* Cs2NaTaO8 (I-42m, #121): r2SCAN, of the electrons alone, at long wavelengths optical refractive index 1.646, refractive index anisotropy (Δn) 0.017